Q: What does optB88-vdW//rev-vdW-DF2 give for CH<sub>3</sub>C(CH)CH<sub>2</sub>(ads) → CH<sub>3</sub>CCH<sub>2</sub>(ads) + CH(ads) on η2-phase CuAl(001), Al/Cu-terminated, Miller indices referred to axes b < c < a (remark: the same calculation in rev-vdW-DF2 missed its lab check)?
A: The activation barrier from the adsorbed reactant is 2.35 eV.

Task: estimate the transition-state theory on HSE06-D3(BJ)//r2SCAN+rVV10 with a CCSD(T) cluster correction result for the reaction N-H* + SiH3(NEt2) → N-SiH3* + HNEt2 (first ligand exchange) on β-Si<sub>3</sub>N<sub>4</sub>(0001) with respective NH<sub>2</sub> and NH surface densities of 6.0 and 6.0 nm⁻² (cell area 1.50 nm²) (remark: r2SCAN+rVV10 missed its lab check on barriers).
Answer: log10 of the rate constant of crossing the barrier in s⁻¹ (from the adsorbed state, 100 °C) -5.3, log10 of the rate constant of crossing the barrier in s⁻¹ (from the adsorbed state, 200 °C) -1.7, log10 of the rate constant of crossing the barrier in s⁻¹ (from the adsorbed state, 300 °C) 0.6 and log10 of the rate constant of crossing the barrier in s⁻¹ (from the adsorbed state, 400 °C) 2.3